Calculated properties

With r2SCAN+rVV10, we obtain for a surface Ru atom (bonded to 9 Ru, and to Hf of the adsorbate; level with the adsorbate-free surface's top heavy atom) beside intact adsorbed HfCp2Cl2 on adsorbate-free Ru (0001) facet (coverage 0.99 per nm²) (remark: at best metastable, as a reacted form is lower) a smallest bonded Ru–Ru distance of 2.57 angstrom, a longest Ru–Ru bond of 2.73 angstrom and a surface–adsorbate Ru–Hf bond length of 2.84 angstrom.